SnC3O8 (C2, monoclinic)
functional: r²SCAN+rVV10
electron effective mass m*: 0.70 m₀

Sn3SiO8 (Cmmm, orthorhombic), (100) in-plane biaxial strain of +1%
functional: PBE+D3(BJ)
electron effective mass m*: 0.16 m₀

Mg4SnSe4Te (R3m, rhombohedral)
functional: rev-vdW-DF2
electron effective mass m*: 0.26 m₀

Ca2ZrSnO6 (I4/m, tetragonal)
functional: DFT-PBEsol
remark: doubtful
electron effective mass m*: 0.56 m₀

GaAl7P8 (Pm, monoclinic), ε_[010] = -2%, uniaxial
functional: optB88-vdW
electron effective mass m*: 0.34 m₀

Ga6AlP3As4 (R3m, rhombohedral), (0001)-plane biaxial strain: +2%, cell clamped out of plane
functional: RPBE
electron effective mass m*: 0.17 m₀

Mg4As2O9 (P-3)
functional: DFT-r2SCAN
electron effective mass m*: 0.39 m₀

W5S6Se4 (Cm, monoclinic), (001)-plane biaxial strain: -2.4%, cell clamped out of plane
functional: r²SCAN+D3(BJ)
remark: doubtful
electron effective mass m*: 0.50 m₀

Na2HCl (R-3m, rhombohedral)
functional: DFT-PBEsol
electron effective mass m*: 0.52 m₀

Y2Sc2InN5 (R3m, rhombohedral), (11-20) in-plane biaxial strain of -1.5%
functional: DFT-PBE
remark: doubtful
electron effective mass m*: 0.34 m₀

KAlHf2O6 (P4/mmm)
functional: DFT-r2SCAN
electron effective mass m*: 0.38 m₀

InAlO3 (C2/m, monoclinic), under an applied pressure of 6 GPa
functional: DFT-PBE
electron effective mass m*: 0.29 m₀